## CaHg2B6O12 in C2
HSE06 results
theoretical smallest direct band-gap energy Eg,dir: 5.29 eV
theoretical SOC-corrected band gap: 5.14 eV
volumetric mass density: 4.45 g/cc
ΔE vs. competing phases: 39 meV atom⁻¹